Simulation summary

| crystal | system | theory | result |
|---|---|---|---|
| Fe substituting for Ga or In at the In₀.₂₅Ga₀.₇₅As/GaAs(001) interface | 1.56×10¹⁴/cm² | r²SCAN | relative energy (Ga site in bulk-like In₀.₂₅Ga₀.₇₅As vs. main interface site) -0.01 eV |
| Co(0001) bonded to TaN-terminated ε-Fe2N-type Ta₂N(11−21) | - | r2SCAN+rVV10 | interface spacing 2.02 Å |